Simulation summary

At the r2SCAN with HSE06 band edges level, a crystalline WC electrode on amorphous ZrO2, with 4.5 O/nm² at the interface (remark: a learned potential made the glass; doubtful) shows a Schottky barrier height for holes of 2.827 eV.
According to r2SCAN meta-GGA, AlGaN2(000-1) contacted by TiSi has an interfacial energy σ of 1.61 J m⁻².
According to r2SCAN with HSE06 band edges, Si(110) contacted by LaSi, with segregated N (remark: this method failed its lab check) has a Schottky barrier height for electrons of 0.58 eV and a Schottky barrier height for holes of 0.54 eV.
According to r2SCAN with hybrid band edges, the amorphous Nb0.7B0.3O2.2–GaN interface (remark: a learned potential made the glass) has a ΔEv (barrier for holes from GaN into Nb0.7B0.3O2.2) of 1.551 eV.
According to r2SCAN+rVV10, orthorhombic Sr2PdO3(001) covered by tetragonal TiH2(101) (remark: this method failed a lab check: work of separation) has a work of separation per unit area of 1.12 J m⁻².
According to r2SCAN+rVV10, P-31m CdAs2O6(10-12) on I4/mmm Ba2ZrS4(001) has a work of separation per unit area of 1.24 J m⁻², a d_min (film–substrate) of 2.25 angstrom and an interface dipole (ID) of 2.50 eV.
According to r2SCAN+rVV10, cubic Ta(110) covered by trigonal GeO2(10-10) (remark: an idealized interface; this method failed its lab check) has an inverse interfacial capacitance density in the static limit of -1.8 m²/F and an excess equivalent oxide thickness Δteq with ions relaxed in the field of -0.6 angstrom.
According to r2SCAN meta-GGA, Ti on CdTe(001) has an interfacial energy σ of 0.11 J m⁻².
According to r2SCAN+rVV10, cubic BP(110) covered by cubic TmAu(100) has a d_min (film–substrate) of 2.43 angstrom and an interface dipole (ID) of -1.69 eV.
At the r2SCAN+rVV10 level, cubic Mg2Sn(110) covered by orthorhombic Ag3Sn(100) shows a d_min (film–substrate) of 2.74 angstrom and an interface dipole (ID) of 0.67 eV.
According to r2SCAN+rVV10 with HSE06 band edges, the cubic MnO(100)/orthorhombic Cu2MgSiS4(110) interface has a valence band step from Cu2MgSiS4 to MnO of -0.04 eV and a conduction band step from Cu2MgSiS4 to MnO of -0.14 eV.
At the r2SCAN+rVV10 with HSE06 band edges level, tetragonal Ca2ZnN2(001) contacted by cubic TbHg(100) (remark: this method failed a lab check: a barrier's change between two metals on one substrate; 4f levels left out) shows a Schottky barrier height for electrons of 0.31 eV and a Schottky barrier height for holes of 1.29 eV.